{"formula": "neodymium diselenide", "sg": "P2₁/c", "xc": "r²SCAN+rVV10", "cell volume per atom [Å³/atom]": 24.8}